Compound; Space group; Case; Theory; Remark; Result
one HF molecule on free-standing pristine monolayer InSe; -; -; HSE06-D3(BJ) on r2SCAN+rVV10 geometries; "r2SCAN+rVV10 missed its lab check on the few such cases measured; bonds of the sheet break open; the molecule splits and forms again on the way; partly strain, at r2SCAN+rVV10's lattice constant"; "energy at the top of the permeation barrier, measured from the gas-phase level 1.60 eV; energy difference between the permeation transition state and the physisorbed state 1.77 eV"
SiH2Cl2* → SiH2Cl* + Cl* elementary reaction on Si-terminated IrSi ((011) facet, axes b < a < c) with an Si precoverage of 7.6 per nm²; -; supercell area of 1.57 nm²; harmonic transition-state theory on optB88-vdW//rev-vdW-DF2; "the same calculation in rev-vdW-DF2 missed its lab check on clean surfaces' barriers; the surface itself rearranges"; log10 of the site-normalized backward rate constant in s⁻¹ at unit coverages, 300 °C -0.4
alpha-Al2O3; R-3c; (C_O–Ge_Al) defect complex, charge +1, spin 1, about C1 symmetry, nucleus: Al with 5 O at 1.79 to 1.99 Å and 1 C at 2.19 Å, 2.19 Å from the atom with the most spin; DD-PBE0 on HSE06 geometries; -; spin density integrated over the atom's Voronoi cell 0.065 electrons
Si-terminated C49-TiSi2(021) with Pd in place of one Si atom 5.1 Å below the surface; -; axes a < c < b; rev-vdW-DF2; the real surface would probably be partly covered by its own adatoms; "signed vertical distance of Pd above the clean slab's top atoms -5.15 Å; off-site relaxation distance of palladium 0.11 Å; Pd–Si NN distance 2.50 Å; Pd–Ti NN distance 2.70 Å; AIM atomic charge q_Pd -0.90 e; largest atomic displacement in the host lattice 0.16 Å"
As adatom on free-standing monolayer 2H-MoS2; -; -; rev-vdW-DF2; -; stable charge state at midgap Fermi level 0.00 e
ZrB2; P6/mmm; F trapped at a vacancy of B, F with 3 Zr and 4 B neighbors, incl. vacancy formation, μ_F from HF with H2 released, μ_B from pure B; PBEsol on rescaled r2SCAN geometries; not checked against measurements; "heat of solution without zero-point correction 5.68 eV; solution energy E_sol with r²SCAN ZPE 5.65 eV"
ordered Hf0.5Zr0.5O2; Pc; (La_Zr–W_Hf) defect complex, polar orthorhombic phase, Hf and Zr in alternate (001) planes, charge 0, spin 1/2, about C1 symmetry, nucleus: Zr with 7 O at 2.03 to 2.26 Å, 3.46 Å from the atom with the most spin; DD-PBE0 on HSE06 geometries; not checked against measurements; C_Q(⁹¹Zr) 24.4 MHz
bilayer of a-Al2O3 on top of a-InGaZn4O7; -; "Zn atom (bonded to 2 O at 2.00 to 2.15 Å and 1 Al at 2.77 Å; 1.2 Å from the defect's centre; 0.6 Å into the amorphous InGaZn4O7 from the interface) at an O vacancy (charge 0; 0.1 Å into the amorphous Al2O3 from the interface) in a stack"; r2SCAN ΔSCF on HSE06 geometries; "atoms' shifts narrowly missed their lab check; one small model of the interface; includes a wider rearrangement of the stack"; Zn 2p chemical shift relative to the same atom in the absence of the defect -0.15 eV
OH-terminated α-cristobalite SiO2(101) with 4.9 single Si-OH groups per nm²; -; "band of the rock of CH3 bonded to C (mixed with the Si-O stretch of O bonded to Mo and Si; Mo-O stretch of O bonded to Mo and Si; the lower in wavenumber of 2 such; one mode per cell) at the reacting site after the step O-MoCl4* + AlEt3 → O-MoEtCl3* + AlEt2Cl (earlier: MoCl5 binds at O-H and loses Cl as HCl), 1.6 nm² surface cell"; r2SCAN+rVV10; "such values missed their lab check in r2SCAN+rVV10; the product may have lower forms"; harmonic frequency 921 cm-1
glassy MgSiO3; -; one Ar atom, energetically preferred site in one glass model, centered 2.47 Å from the nearest atom of the unperturbed network, closest approach Ar–O at 2.74 Å, guest at rest; r2SCAN+rVV10; "a learned potential made the glass; bonds of the glass change"; "ω_harm of the guest (highest mode, fixed host) 200 cm-1; ω_harm of the guest (2nd highest mode, fixed host) 140 cm-1; guest harm. vib. freq. (3rd highest, glass fixed) 100 cm-1"
Ru atom inserted into amorphous CaMgSi2O6; -; charge +2 e, most stable site in each amorphous cell, cell-averaged; DFT-r2SCAN; "this method missed its lab check; a learned potential made the glass"; d_min(Ru–X), X = any neighbouring atom 2.07 Å
hexagonal MoTe2; -; point defect Ag_Mo; r2SCAN+rVV10 with HSE06 band edges; -; "zero-phonon energy for hole capture at a centre of charge -1 0.72 eV; relaxation energy for hole capture in charge state -1 0.08 eV; emission linewidth at 300 K for hole capture by the -1 charge state 0.15 eV"